DFT results

| compound | space group | theory | remark | excess enthalpy over a mechanical mixture of I4/mcm Ni2B and I4/mcm Fe2B [meV/atom] |
|---|---|---|---|---|
| Fe3Ni5B4 | Pm | r²SCAN | doubtful: it includes the strain energy of another functional's geometry | 46.2 |